First-principles data

Task: estimate the r2SCAN result for tetragonal Ba2Ag3InSn4 [P-4m2, tetragonal].
Answer: average Bader volume per Ba atom 28.3 Å^3, average Bader volume per Ag atom 24.8 Å^3, average Bader volume per In atom 25.9 Å^3 and average Bader volume per Sn atom 29.6 Å^3

Task: estimate the r2SCAN result for Y4HfN5 [I4].
Answer: average Bader volume per Y atom 12.8 Å^3, average Bader volume per Hf atom 11.7 Å^3 and average Bader volume per N atom 15.2 Å^3